Formula; Symmetry; Method; Theoretical Eg [eV]
TaTi3Si4; Pmmm, orthorhombic; GGA-PBE; 0.00